Calculated properties

a-SiC:H (42 at.% H, Si40C44H60), reaction Si-CH3 + H2O → Si-OH + CH4 of one molecule with one Si-CH3 bond, at one 1.88 Å bond picked as typical, with the attacked Si bonded to 1 H and 3 C, and the leaving C to 3 H and 1 Si at angles of 109°, 111° and 115° to the bond | r²SCAN+rVV10 (remark: barely checked against measurements; the glass is a bond-switching model; probably about 0.2 eV too low, to judge by coupled cluster on molecules) | reaction barrier measured from the free molecule and the empty glass: 2.32 eV | barrier height from the molecule's lowest-energy configuration adjacent to the bond: 2.30 eV
AlI3* → AlI2* + I* on Al/Co-terminated CoAl(110) | RPBE//rev-vdW-DF2 (remark: this method puts whole depositions too far uphill; an adsorbate has partly split; a bond is so stretched that an adsorbate may be little more than its pieces) | surface reaction energy ΔE, each adsorbate in its own cell: -0.59 eV
Mo(C6H6)2 adsorbed on the Si-terminated (10-11) surface of hexagonal MoSi2 | rev-vdW-DF2 | change in zero-point energy upon adsorption: 0.05 eV | net QTAIM charge on the adsorbate: 0.41 e | work function change upon adsorption at one adsorbate per 1.78 nm²: -1.36 eV | highest-frequency harmonic mode of the adsorbate: 3100 cm⁻¹
cyclo-CH2CH2CH2CH2CH2 adsorption structure on RhAl(110) with Al/Rh surface termination | rev-vdW-DF2 (remark: this method missed its lab check) | chemisorption or physisorption energy (negative if bound): -0.59 eV | E_f (vs. CH4(g), H2(g)): 2.87 eV
diamond cubic Si in Fd-3m, Te on Si's site next to a vacancy of Si, net spin 1 μB at charge -1 and 0 μB at charge -2 | HISS + one-dimensional multiphonon theory with HSE06 coupling (remark: it has rearranged away from the named sites; one vibration describes it poorly; the carrier changes its orbital on the way; depends on where the coupling is taken; such values missed their lab check badly, and real capture can be far faster) | direct multiphonon electron capture cross-section at 300 K, charge state -1: 4e-20 cm²
180° domain wall on (100) in polar orthorhombic (Pca21) ZrO2, with the tetragonal pattern kept and the polar layers in register, at -2% biaxial strain across the polar axis | r²SCAN (remark: not checked against measurements) | DW energy: 230.9 mJ/m² | barrier for the whole wall to move one step, with oxygen staying in its cation tetrahedron: 50.7 mJ/m² | polarization change across the domain wall, O staying in its cation tetrahedron: 118.0 μC cm⁻²
C16 Zr2Ni in No. 140, r2SCAN structure | LAK + Boltzmann transport with a constant mean free path (remark: the same calculation in r2SCAN missed its lab check; the mean Hall coefficient's sign depends on the scattering that is assumed) | single-band carrier concentration at 295 K from the absolute value of the mean R_H: 3.47 ×10²² cm⁻³ | carrier Hall mobility normalised to a mean free path of 1 nm at 295 K: 1.13 cm²/(V s)
gaseous GeCl3I, name: trichloroiodogermane | B2GP-PLYP-D3(BJ)//ωB97X-D3(BJ) (remark: not checked against measurements) | AIE: 9.85 eV | AEA: 2.19 eV
solid Zr(C7H7)(C5H5) (C7H7 has SMILES C1=CC=C[CH-]C=C1), molecular crystal, space group Pnma, 4 formula units per primitive cell | rev-vdW-DF2 (remark: this method missed its lab check on differences between like compounds; this functional's sublimation energies depend on the pseudopotentials) | magnitude of the static lattice energy (vibrations neglected): 107.0 kJ/mol | ΔH_subl at T = 298 K: 101.0 kJ/mol | cohesive energy of the crystal relative to unrelaxed molecules: 108.5 kJ/mol | ΔE_relax (isolated molecule, crystal geometry → optimized geometry): -1.5 kJ/mol
interstitial oxygen in amorphous indium gallium oxide (In:Ga = 2:1), at a site where it rests at charge 0 as a peroxide ion, with O bonded to Ga at 1.98 Å, In at 2.30 Å, In at 2.32 Å, and O bonded to Ga at 2.13 Å, In at 2.13 Å | HISS (remark: a learned potential made the glass; not checked against measurements, and a related check on crystals missed; one site in one model) | (0/2−) thermodynamic transition level below the conduction band edge: 1.47 eV | (0/2−) thermodynamic transition level above the valence band edge: 1.83 eV
monoclinic HfO2(-111) hydroxylated to 2.3 bridged and 2.3 terminal OH groups/nm², O atom (bonded to C and Hf, and to Hf of the surface; one of 2 alike) of intact adsorbed Hf(OMe)4, coverage 0.76 per nm² | HSE06 ΔSCF on r²SCAN+rVV10 geometries (remark: not checked against measurements; a bond of the surface opens) | O 1s core-level shift (CLS) from the O with bonded neighbors C and Hf in an isolated Hf(OMe)4 molecule: -0.38 eV
Pca2₁ Hf0.5Zr0.5O2 with 6.25% Al on cation sites, compensated by vacancies on 1.56% of O sites, (001) film at -2% biaxial strain, one quasi-random Hf15Zr15Al2O63 cell, single domain, axis 1 the long one and 3 along the polarization as counted from fluorite | r²SCAN+rVV10 (remark: not checked against measurements) | stiffness matrix element C44: 76 GPa | stiffness matrix element C55: 79 GPa | stiffness matrix element C66: 124 GPa
TiSi2 (titanium disilicide) in No. 70, carbon interstitial defect (C_i), under 1 bar each of CH4 and H2, if no compound forms | r²SCAN (remark: not checked against measurements) | base-10 logarithm of the solid solubility of carbon at 100 °C in atoms per matrix atom: -34.0 | base-10 logarithm of the solid solubility of carbon at 400 °C in atoms per matrix atom: -16.5 | base-10 logarithm of the solid solubility of carbon at 800 °C in atoms per matrix atom: -8.1
gas-phase dissociation SiF2(NHtBu)⁻ → SiF(NHtBu) + F⁻ | ωB97M-V//ωB97X-D3(BJ) (remark: not checked against measurements) | reaction energy for dissociation at 0 K: 2.89 eV
asymmetric 48.2° grain boundary (5 -7 1)/(-1 -1 1) (Σ15) in L12 Al3Lu | r²SCAN (remark: not checked against measurements) | grain-boundary energy γ_GB: 0.96 J m-2
amorphous Nb2O5, one H2 molecule, at one cell's bottleneck, in a ring of 6 Nb and 6 O atoms, centred 1.95 Å from the nearest atom of the undisturbed glass, closest contact H to O 1.93 Å | r²SCAN+rVV10 (remark: not checked against measurements; a learned potential made the glass) | permeation barrier (highest point on the lowest-barrier path through the glass, relative to the free gas): 0.70 eV | percolation barrier for diffusion through the glass, measured from the deepest site: 0.86 eV | ΔZPE (permeation barrier): 0.15 eV
bare W(110), reaction [C2H5O]* + HfCl4 → Cl* + [C2H5O]HfCl3 at a full inhibitor layer of ethanol (bound by EtOH → C2H5O* + ½ H2; 6.7 per nm²), 1.48 nm² cell | optB88-vdW//r²SCAN+rVV10 (remark: not checked against measurements) | ΔE, separated reactants → adsorbed products: -1.10 eV
BN (boron nitride) in No. 216, antimony-for-boron substitution (Sb_B), charge +1, 1 unpaired electron, no free-carrier scattering, 1e20 defects/cm³ | r²SCAN + T-matrix and Boltzmann transport (remark: this method missed its lab check on dopants that give free carriers; leaves out scattering by the defect's spin or reorientation) | average defect scattering rate of 3 THz phonons from mass contrast alone: 2.8 ns⁻¹ | average defect scattering rate of 4 THz phonons from mass contrast alone: 15 ns⁻¹ | average defect scattering rate of 6 THz phonons from mass contrast alone: 660 ns⁻¹ | average defect scattering rate of 8 THz phonons from mass contrast alone: 250 ns⁻¹ | average defect scattering rate of 12 THz phonons from mass contrast alone: 66 ns⁻¹ | average defect scattering rate of 16 THz phonons from mass contrast alone: 57 ns⁻¹
aqueous cleavage of the Ge-Si bond of GeH-Si at a corner of a ten-atom cage cut from silicon and capped with H, as on a (111) face, with Si elsewhere (a cluster model of SiGe) by OH⁻, 3 further explicit waters, etchant at 1 mol/L, direct path with no adduct | ωB97M-V/SMD//B3LYP-D4 (remark: this method missed its lab check; ωB97M-V's barriers for Ge and SiGe are far above those from measured etch rates) | gas-phase ΔE_el part of the activation Gibbs energy at 25 °C: -4.3 kJ/mol | continuum solvation term of the activation Gibbs energy ΔG‡ at 25 °C: 85.1 kJ/mol | ZPE contribution to ΔG‡ at 25 °C: -5.9 kJ/mol | thermal enthalpy correction to ΔG‡ (excluding ZPE) at 25 °C: 0.2 kJ/mol | entropy correction (-TΔS) to the Gibbs activation energy at 25 °C: 53.2 kJ/mol
the aqueous cleavage of the Sn-O bond of Sn(OH)3-OZn(OH)(H2O)2 (a cluster model of an oxide of In, Ga, Zn or Sn, such as IGZO or ITO) by HF2⁻, 3 further explicit waters, etchant at 1 mol/L, a path on which the metal first binds the new group | ωB97M-V/C-PCM//B3LYP-D4 (remark: this method missed its lab check; in ωB97M-V/SMD it lies below a neighboring minimum, so is no barrier from that side; includes the metal's uptake of water; the metal may hold too few waters; forms with a further bridge, which can be much lower, were left out) | ΔG of TS2 vs. separated reactants (H transfer, 25 °C): -84.4 kJ/mol
the reaction CH2CO* → CHCO* + H* on Ru(10-15) | r²SCAN+rVV10//rev-vdW-DF2 (remark: not checked against measurements) | surface reaction energy ΔE, each adsorbate in its own cell: -0.40 eV
β-gallium oxide in No. 12, antimony-for-gallium substitution (Sb_Ga), in its lowest form at each charge | HSE (remark: not checked against measurements) | change in charged-state formation energy at E_F = VBM, q = +2, hydrostatic ΔV/V = -1.5%: 95 meV | change in charged-state formation energy at E_F = VBM, q = +2, hydrostatic ΔV/V = +1.5%: -96 meV | ΔE_form (-2% biaxial strain, (001) plane, q = +2, E_F at VBM): 145 meV | ΔE_form (+2% biaxial strain, (001) plane, q = +2, E_F at VBM): 34 meV | strain-induced shift in formation energy for charge state q = +2 with E_F at the valence band maximum, uniaxial stress along [100], ε = -1%: -4 meV | strain-induced shift in formation energy for charge state q = +2 with E_F at the valence band maximum, uniaxial stress along [100], ε = +1%: 6 meV
the aqueous cleavage of the Si-Si bond of SiF3-Si(SiH3)3 (a cluster model of silicon) by OH⁻, 3 further explicit waters, etchant at 1 mol/L, associative path | B3LYP-D4/C-PCM (remark: this method missed its lab check) | Gibbs free energy at 25 °C of the upper point relative to the lower point (points taken from the ωB97M-V barrier): 45.2 kJ/mol
Pca2₁ ZrO2 with 12.5% Nb on cation sites and 6.25% N on anion sites, stress-free, one quasi-random Zr28Nb4O60N4 cell, uniform polarization reversal with the polar and spacer layers swapping roles | r²SCAN+rVV10 (remark: not checked against measurements) | ferroelectric switching energy barrier: 60.6 meV per formula unit | relative energy of the reversed state (initial state = 0, dopants not redistributed): 30.9 meV per formula unit | ferroelectric polarization P_s along c, half of the total reversal 2P_s: 56.2 μC cm⁻²